{"formula": "Cs₂PbW₃O₁₂", "sg": "P4₃32", "xc": "hybrid DFT (HSE06)", "calculated band-gap energy [eV]": 3.82}
{"formula": "CuMn₂Te₆", "sg": "Pbca", "xc": "DFT (r2SCAN)", "bulk elastic modulus [GPa]": 45}